Simulation summary

Task: estimate the r2SCAN result for strontium-site lead (site 3 of 3) in Bi₃Sr₇O₂ (I4/mmm) (1 out of 14).
Answer: DOS near EF (about ±0.4 eV) 0.245 states/eV per atom

Q: What does r2SCAN give for Cu substituting for Cr in V5W2Cr (I4/mmm) (1 in 4)?
A: The DOS near EF (about ±0.4 eV) is 1.034 states/eV per atom.

Task: estimate the MS1 result for Pt₃TiSi₆ (P3m1).
Answer: DOS near EF (about ±0.4 eV) 0.351 states/eV per atom

Q: What does optB86b-vdW give for Al₄RhMg₂Ge₂ (C2/m)?
A: The DOS near EF (about ±0.4 eV) is 0.246 states/eV per atom.

Q: What does r2SCAN+SOC give for iridium-site indium in D019 Ir₃W (1 out of 18)?
A: The DOS near EF (about ±0.4 eV) is 0.590 states/eV per atom.

Task: estimate the HISS result for AlPt₅ (Cmmm).
Answer: DOS near EF (about ±0.4 eV) 0.508 states/eV per atom

Task: estimate the HSE06 result for Pb substituting for Ru in B2 TiRu (Pm-3m) (1 in 16).
Answer: DOS near EF (about ±0.4 eV) 0.226 states/eV per atom

Q: What does PBEsol give for cobalt-site indium in ZrCo₂Si₂ (I4/mmm) (1 out of 10)?
A: The DOS near EF (about ±0.4 eV) is 0.613 states/eV per atom.

Q: What does OFR2 give for CuCaO₂ (P4/mmm)?
A: The DOS near EF (about ±0.4 eV) is 0.176 states/eV per atom.

Q: What does LDA give for AgMg₇Si₄ (P-1) (near configuration)?
A: The DOS near EF (about ±0.4 eV) is 0.268 states/eV per atom.

Q: What does HSE06 give for a neutral hafnium vacancy in AlNb₂HfC₂ (P6₃/mmc) (48 atoms per supercell)?
A: The DOS near EF (about ±0.4 eV) is 0.240 states/eV per atom.

Task: estimate the r2SCAN result for a neutral interstitial boron atom in FeMnSr₂O₆ (P4/mmm) (40 atoms per supercell).
Answer: DOS near EF (about ±0.4 eV) 0.115 states/eV per atom, DOS spin polarization near EF 23.14 %, total spin magnetic moment of the cell 30.86 μB and largest local spin magnetic moment μ_spin 3.614 μB

Q: What does HSE06 give for GaFe₆Mn (P-6m2)?
A: The DOS near EF (about ±0.4 eV) is 0.363 states/eV per atom, the DOS spin polarization near EF is -35.54 % and the largest local spin magnetic moment μ_spin is 3.803 μB.

Task: estimate the LDA result for a neutral silver vacancy in CuAgPS₄ (I-4) (35 atoms per supercell).
Answer: DOS near EF (about ±0.4 eV) 0.590 states/eV per atom

Task: estimate the MS-B86bl result for ordered TiP₀.₅Sb₀.₅ (P6₃/mmc).
Answer: DOS near EF (about ±0.4 eV) 0.439 states/eV per atom

Task: estimate the r2SCAN+SOC result for a neutral magnesium vacancy in AgYMg₂ (Cmcm) (32 atoms per supercell).
Answer: DOS near EF (about ±0.4 eV) 0.610 states/eV per atom

Task: estimate the rVV10 result for Sn₂Ti₂SSe₇ (P3m1).
Answer: DOS near EF (about ±0.4 eV) 0.376 states/eV per atom

Q: What does rVV10 give for a neutral selenium vacancy (next to 3 Pt) in PtTaS₂Se₂ (P3m1) (24 atoms per supercell)?
A: The DOS near EF (about ±0.4 eV) is 0.433 states/eV per atom.

Q: What does PBEsol give for platinum-site iridium in SnPtHf₆ (Pm-3) (1 out of 4)?
A: The DOS near EF (about ±0.4 eV) is 0.981 states/eV per atom.

Task: estimate the HSE06 result for indium-site tin in InAg₃ (C2/m) (1 out of 8).
Answer: DOS near EF (about ±0.4 eV) 0.265 states/eV per atom

Q: What does r2SCAN give for hafnium-site tungsten in Ga₂Pd₄HfSc (P-6m2) (1 out of 4)?
A: The DOS near EF (about ±0.4 eV) is 0.511 states/eV per atom.

Task: estimate the MS-PBEl result for Bi substituting for V in VSi2 (P3212) (1 in 9).
Answer: DOS near EF (about ±0.4 eV) 0.410 states/eV per atom

Task: estimate the HSE06 result for a neutral Sb vacancy (next to 6 In and 2 Sb) in In6AsSb5 (Amm2) (24-atom cell).
Answer: DOS near EF (about ±0.4 eV) 0.325 states/eV per atom

Q: What does r2SCAN give for a neutral palladium vacancy (next to 4 Sb) in Pd₂BaPSb (I4/mmm) (30 atoms per supercell)?
A: The DOS near EF (about ±0.4 eV) is 0.403 states/eV per atom.

Q: What does r2SCAN+rVV10+SOC give for Ag substituting for In (11-fold site) in BaAu4In6 (P-6m2) (1 in 18)?
A: The DOS near EF (about ±0.4 eV) is 0.338 states/eV per atom.

Q: What does r2SCAN give for tantalum-site tungsten in ordered Ta₀.₅Nb₀.₅Mo (P4/mmm) (1 out of 8)?
A: The DOS near EF (about ±0.4 eV) is 0.637 states/eV per atom.

Q: What does HSE06 give for a neutral carbon vacancy (next to 3 Ta and 3 W) in VW₂Ta₅C₈ (Cm) (48 atoms per supercell)?
A: The DOS near EF (about ±0.4 eV) is 0.265 states/eV per atom.

Q: What does HSE06 give for calcium-site titanium in Al₃Ag₄MgCa₂ (P-4m2) (12.5% Ti-doped)?
A: The DOS near EF (about ±0.4 eV) is 0.369 states/eV per atom.

Q: What does PBEsol give for a neutral native hafnium interstitial in Bi₂Pt₂HfMg (Fdd2) (24 atoms per supercell)?
A: The DOS near EF (about ±0.4 eV) is 0.406 states/eV per atom.

Task: estimate the PBEsol result for a neutral molybdenum vacancy (next to 6 C) in Mo₃NbC₂N₂ (P-6m2) (32 atoms per supercell).
Answer: DOS near EF (about ±0.4 eV) 0.382 states/eV per atom

Q: What does TM give for Se substituting for N (site 1 of 2) in Al5N4As (Cm) (1 in 12)?
A: The DOS near EF (about ±0.4 eV) is 0.098 states/eV per atom.

Q: What does PBEsol give for BaSbAs (P2₁/m)?
A: The DOS near EF (about ±0.4 eV) is 0.327 states/eV per atom.